DFT results

At the GGA-PBEsol level, rhombohedral As2Ga3In2Sb3 (#160) (ε_biax = +0.5% in the (10-10) plane) shows an average volume per atom of 28.6 Å³/atom.

At the r²SCAN level, ZrGe (Fm-3m) shows a ΔEf of -0.86 eV/atom.